First-principles data

monoclinic hafnia in P2_1/c, #14, N–Si defect pair (NO–SiHf) by HSE06 (remark: N_O–Si_Hf(+5) can rearrange into a lower defect) -> defect magnetic moment μ in the q = +5 state 0 Bohr magnetons